First-principles data

HCOOH on Rh(100); r2SCAN+rVV10//rev-vdW-DF2 (remark: the same calculation in rev-vdW-DF2 missed its lab check); binding energy to the surface (negative if bound): -0.98 eV; ΔE_form with H2O, CH4 and H2 gases as the energy reference: 1.28 eV
zinc-blende gallium arsenide [F-43m, #216], W in an interstitial position, charge +1, spin 1/2, about C3v symmetry, nucleus: Ga with 4 As at 2.44 to 2.48 Å, 4.68 Å from the atom with the most spin, mean of 6 alike; PBEsol on HSE06 geometries; spin-up minus spin-down electron count in the atom's Voronoi cell: 0.001 electrons